Calculated properties

## triclinic InPS₂Se₂ (P1, triclinic)
DFT (r2SCAN) results
mass density: 3.783 g/cm^3
mean nearest-neighbor separation: 2.178 Å
lattice parameter a: 5.896 Å
cell parameter along the b axis: 5.897 Å
unit cell dimension c: 6.148 Å
mean distance between the indium site and the 4 closest atoms: 2.564 Å

## Sn4Ge3Pb2Si (R3m)
DFT (r2SCAN) results
mass density: 6.071 g/cm^3
mean nearest-neighbor separation: 2.686 Å
lattice parameter a: 4.426 Å
unit cell dimension c: 54.92 Å
Si–neighbour distance averaged over the 4 closest atoms: 2.649 Å
Pb–neighbour distance averaged over the 4 closest atoms: 2.785 Å

## rhombohedral tungsten telluride WTe₂ (R3m, rhombohedral)
r2SCAN+rVV10 results
mass density: 9.365 g/cm^3
mean nearest-neighbor separation: 2.723 Å
lattice parameter a: 3.542 Å
unit cell dimension c: 21.49 Å
mean distance between the tungsten site and the 6 closest atoms: 2.723 Å
lab value: WTe2 (orthorhombic, Pmn21): density 9.43 g/cm³ (298 K)

## rhombohedral BiIn₃S₂Te₄ (R3m, rhombohedral)
r2SCAN+D3(BJ) results
mass density: 6.430 g/cm^3
mean nearest-neighbor separation: 2.835 Å
lattice parameter a: 4.151 Å
unit cell dimension c: 58.55 Å
first-shell ⟨d⟩ at the In site: 2.908 Å

## cubic magnesium iridium antimonide MgIrSb (F4̄3m, cubic)
DFT (r2SCAN) results
mass density: 9.350 g/cm^3
mean nearest-neighbor separation: 2.692 Å
lattice parameter a: 6.217 Å
mean distance between the iridium site and the 8 closest atoms: 2.692 Å

## D03 Mg₃Y (Fm3̄m, cubic)
DFT (r2SCAN) results
mass density: 2.748 g/cm^3
mean nearest-neighbor separation: 3.167 Å
lattice parameter a: 7.314 Å
mean distance between the yttrium site and the 8 closest atoms: 3.167 Å

## Zr3TiO8 (P-43m), +0.8% biaxial strain in the (001) plane
DFT (r2SCAN) results
mass density: 5.644 g/cm^3
mean nearest-neighbor separation: 1.998 Å
shortest O nearest-neighbour distance: 1.859 Å
d_max from O to its first coordination shell: 2.117 Å
ε_⊥ (normal to the (001) plane): -0.575 %

## rhombohedral indium gallium aluminum arsenide In₂GaAlAs₄ (R3m, rhombohedral)
DFT (r2SCAN) results
mass density: 5.079 g/cm^3
mean nearest-neighbor separation: 2.501 Å
lattice parameter a: 4.163 Å
unit cell dimension c: 40.90 Å
mean distance between the arsenic site and the 4 closest atoms: 2.553 Å

## monoclinic GeS₈Sn₃ (C2, monoclinic)
DFT (r2SCAN) results
mass density: 3.413 g/cm^3
mean nearest-neighbor separation: 2.331 Å
lattice parameter a: 8.327 Å
cell parameter along the b axis: 9.587 Å
unit cell dimension c: 8.352 Å
cell angle beta (conventional cell): 90.02 degrees

## tetragonal nickel gallium aluminum silicide Ni₆Ga₄AlSi (I4/mmm, tetragonal)
DFT (r2SCAN) results
mass density: 8.135 g/cm^3
mean nearest-neighbor separation: 2.455 Å
lattice parameter a: 4.014 Å
unit cell dimension c: 17.39 Å
mean distance between the silicon site and the 14 closest atoms: 2.607 Å

## Cs3AgBr4 (Pm-3m)
DFT (r2SCAN) results
mass density: 3.950 g/cm^3
mean nearest-neighbor separation: 3.515 Å
lattice parameter a: 7.029 Å
Ag–neighbour distance averaged over the 6 closest atoms: 3.515 Å
Cs–neighbour distance averaged over the 6 closest atoms: 3.515 Å

## hexagonal barium palladium oxide BaPdO₃ (P6₃mc, hexagonal)
DFT-PBEsol results
mass density: 6.555 g/cm^3
mean nearest-neighbor separation: 2.146 Å
lattice parameter a: 5.651 Å
unit cell dimension c: 5.345 Å
Pd–neighbour distance averaged over the 6 closest atoms: 2.008 Å

## 15R-SZn, (0001) biaxial strain, ε = +1.5%
DFT (r2SCAN) results
mass density: 4.045 g/cm^3
mean nearest-neighbor separation: 2.342 Å
shortest S nearest-neighbour distance: 2.339 Å
d_max from S to its first coordination shell: 2.354 Å
ε_⊥ (normal to the (0001) plane): -0.877 %
lab value: unstrained SZn (wurtzite 2H, P63mc): density 4.084 g/cm³ (X-ray density)

## orthorhombic Zr-Au-Ag compound Zr₂AuAg (Pmmm, orthorhombic)
DFT-PBEsol results
mass density: 10.69 g/cm^3
mean nearest-neighbor separation: 2.949 Å
lattice parameter a: 3.051 Å
cell parameter along the b axis: 4.169 Å
unit cell dimension c: 5.952 Å
mean distance between the silver site and the 12 closest atoms: 3.000 Å

## trigonal Cu₃In₃S₅Se (P31m, trigonal)
DFT-PBEsol results
mass density: 5.025 g/cm^3
mean nearest-neighbor separation: 2.335 Å
lattice parameter a: 6.769 Å
unit cell dimension c: 6.449 Å
mean distance between the indium site and the 4 closest atoms: 2.522 Å

## zinc-blende CdSe (F4̄3m, cubic), ε_[110] = -1.5%, uniaxial
hybrid DFT (HSE06) results
mass density: 5.509 g/cm^3
mean nearest-neighbor separation: 2.654 Å
shortest Cd nearest-neighbour distance: 2.654 Å
d_max from Cd to its first coordination shell: 2.658 Å
mean strain normal to the load axis: 0.512 %
lab value: unstrained CdSe (zincblende, F-43m): density 5.67 g/cm³

## triclinic Br₂ClInTl (P1, triclinic)
DFT-PBEsol results
mass density: 5.058 g/cm^3
mean nearest-neighbor separation: 2.781 Å
lattice parameter a: 7.587 Å
cell parameter along the b axis: 7.650 Å
unit cell dimension c: 7.864 Å
average distance between each Cl atom and its closest neighbour: 2.551 Å

## tetragonal hafnium zirconium arsenide HfZr₂As₄ (I4̄2d, tetragonal)
DFT (r2SCAN) results
mass density: 8.117 g/cm^3
mean nearest-neighbor separation: 2.764 Å
lattice parameter a: 8.142 Å
unit cell dimension c: 8.154 Å
Hf–neighbour distance averaged over the 8 closest atoms: 2.807 Å
Zr–neighbour distance averaged over the 8 closest atoms: 2.827 Å

## monoclinic AlB₂Ga₂P₅ (Cm, monoclinic)
DFT (r2SCAN) results
mass density: 3.438 g/cm^3
mean nearest-neighbor separation: 2.117 Å
lattice parameter a: 18.94 Å
cell parameter along the b axis: 3.576 Å
unit cell dimension c: 5.075 Å
cell angle beta (conventional cell): 105.4 degrees

## rhombohedral Ba-Cu-Al compound Ba₂CuAl (R3m, rhombohedral)
DFT (r2SCAN) results
mass density: 3.785 g/cm^3
mean nearest-neighbor separation: 3.022 Å
lattice parameter a: 4.540 Å
unit cell dimension c: 26.93 Å
mean distance between the aluminum site and the 3 closest atoms: 2.621 Å

## tetragonal Nb-Ni compound Nb₂Ni (I4/mcm, tetragonal)
DFT (r2SCAN) results
mass density: 8.689 g/cm^3
mean nearest-neighbor separation: 2.565 Å
lattice parameter a: 6.204 Å
unit cell dimension c: 4.856 Å
mean distance between the niobium site and the 15 closest atoms: 2.990 Å

## cubic Mn-Os-Sn compound Mn₂OsSn (F4̄3m, cubic)
DFT (r2SCAN) results
mass density: 10.98 g/cm^3
mean nearest-neighbor separation: 2.740 Å
lattice parameter a: 6.327 Å
mean distance between the osmium site and the 8 closest atoms: 2.740 Å

## rhombohedral tantalum molybdenum oxide Ta₃MoO₆ (R3, rhombohedral)
DFT (r2SCAN) results
mass density: 10.83 g/cm^3
mean nearest-neighbor separation: 2.091 Å
lattice parameter a: 4.843 Å
unit cell dimension c: 16.64 Å
mean distance between the tantalum site and the 6 closest atoms: 2.113 Å

## tetragonal Gd-Ti-Mn compound GdTi₂Mn₃ (P4/mmm, tetragonal)
DFT-PBEsol results
remark: not the ground state
mass density: 7.806 g/cm^3
mean nearest-neighbor separation: 2.605 Å
lattice parameter a: 3.059 Å
unit cell dimension c: 9.496 Å
mean distance between the gadolinium site and the 14 closest atoms: 3.022 Å

## tetragonal Mg₂SSe (P4̄m2, tetragonal), 4/4 superlattice
DFT (r2SCAN) results
mass density: 2.726 g/cm^3
mean nearest-neighbor separation: 2.504 Å
lattice parameter a: 4.105 Å
unit cell dimension c: 23.08 Å
Se–neighbour distance averaged over the 4 closest atoms: 2.558 Å
S–neighbour distance averaged over the 4 closest atoms: 2.462 Å

## orthorhombic S₂SeZn₃ (Immm, orthorhombic)
DFT-PBEsol results
mass density: 5.644 g/cm^3
mean nearest-neighbor separation: 2.494 Å
lattice parameter a: 3.582 Å
cell parameter along the b axis: 5.130 Å
unit cell dimension c: 10.86 Å
mean distance between the zinc site and the 6 closest atoms: 2.554 Å

## monoclinic Fe-Co-Pt compound FeCo₃Pt₂ (P2/m, monoclinic)
DFT-PBEsol results
mass density: 14.00 g/cm^3
mean nearest-neighbor separation: 2.510 Å
lattice parameter a: 4.452 Å
cell parameter along the b axis: 2.632 Å
unit cell dimension c: 6.308 Å
cell angle beta (conventional cell): 92.04 degrees

## rhombohedral vanadium boride VB₃ (R3̄m, rhombohedral)
DFT (r2SCAN) results
mass density: 4.112 g/cm^3
mean nearest-neighbor separation: 1.848 Å
lattice parameter a: 5.177 Å
unit cell dimension c: 8.703 Å
mean distance between the vanadium site and the 12 closest atoms: 2.256 Å

## YCo3NiSn (P2/m)
DFT (r2SCAN) results
mass density: 7.838 g/cm^3
mean nearest-neighbor separation: 2.506 Å
lattice parameter a: 5.013 Å
cell parameter along the b axis: 4.056 Å
unit cell dimension c: 5.205 Å
cell angle beta (conventional cell): 117.5 degrees

## RbLi2As (R-3m)
DFT-PBEsol results
mass density: 2.905 g/cm^3
mean nearest-neighbor separation: 2.744 Å
lattice parameter a: 4.440 Å
unit cell dimension c: 17.50 Å
mean distance between the arsenic site and the 6 closest atoms: 2.582 Å

## hexagonal cesium potassium palladium germanide CsKPdGe₂ (P6̄m2, hexagonal)
hybrid DFT (HSE06) results
mass density: 3.232 g/cm^3
mean nearest-neighbor separation: 2.776 Å
lattice parameter a: 6.023 Å
unit cell dimension c: 6.927 Å
first-shell ⟨d⟩ at the Ge site: 2.196 Å

## monoclinic indium aluminum arsenide In₃AlAs₄ (Pm, monoclinic)
DFT (r2SCAN) results
mass density: 5.170 g/cm^3
mean nearest-neighbor separation: 2.550 Å
lattice parameter a: 6.954 Å
cell parameter along the b axis: 4.230 Å
unit cell dimension c: 7.328 Å
cell angle beta (conventional cell): 90.05 degrees